Calculations on LuCuO₂ (P6₃/mmc) (temperature: 300) with r²SCAN+U yield a phonon thermal conductivity in the c direction at 300 K from the BTE with r2SCAN+U force constants of 23.96 W/mK.
Calculations on Ni₂In₃SnO₈ (C2/m) with r2SCAN yield a net magnetic moment μ of 0.26 μB per atom.
With a model fitted to full electron-phonon transport (PBEsol, on bands fitted to HSE06's), we obtain for Cu₂GaAlSe₄ (I-4) (carriers: electrons) an n-type PF_max (averaged over directions, model fitted to full electron-phonon matrix elements) of 11 μW/(cm K²).
Calculations on Y₃Ta₃NiOsIr₄Sb₆ (Pmm2) with r2SCAN yield a V/N of 21.1 Å3/atom.
Calculations on LaBi₂ (Cmce) with r2SCAN yield a shear modulus of 24 GPa and a Young's modulus (Y) of 63 GPa.
Calculations on ZrTiPt2 (P-1) with PBEsol yield a net magnetic moment μ of 0.00 μB per atom.
With r2SCAN, we obtain for Mg2SnGeN4 (I-4) a heat of formation of -0.58 eV atom⁻¹.
With r²SCAN+U, we obtain for Nb6V3O11 (Cm) a net magnetic moment μ of 0.00 μB per atom.